LDA run on Pb2Si (Imma) (remark: doubtful: it includes the strain energy of another functional's geometry) finished: E_form = 0.34 eV atom⁻¹
LDA run on CaAs2 (P2_1/m) (remark: doubtful: it includes the strain energy of another functional's geometry) finished: E_form = -0.79 eV atom⁻¹
MACE-MPA-0 (machine-learned potential) run on AlNb2C2 (Immm) finished: E_form = -0.23 eV atom⁻¹
r²SCAN run on SrCd2PtPb (I4mm) finished: E_form = -0.48 eV atom⁻¹
PBEsol+D3 run on RbCsTe (P4/nmm) finished: E_form = -1.11 eV atom⁻¹
PET-OMAD-S (machine-learned potential) run on Mg2SnS3 (P-3m1) finished: E_form = -1.11 eV atom⁻¹
r²SCAN+D3(BJ) run on MgHgSiGeAs4 (I-4) finished: E_form = -0.20 eV atom⁻¹
GGA-PBEsol run on Zr4CB3 (P2/m) finished: E_form = -0.52 eV atom⁻¹
PET-OMAD-S (machine-learned potential) run on GaP (P-6m2) finished: E_form = 0.07 eV atom⁻¹; vs lab value: GaP (zincblende, F-43m): formation enthalpy = -102.5 kJ/mol (300 K)
PET-OMAD-S (machine-learned potential) run on Ge3C (C2/m) finished: E_form = 0.39 eV atom⁻¹
GGA-PBEsol run on La2RuPd (Fm-3m) finished: E_form = -0.37 eV atom⁻¹
rSCAN run on Ga3PAsSb (Imm2) (remark: doubtful: it includes the strain energy of another functional's geometry) finished: E_form = -0.35 eV atom⁻¹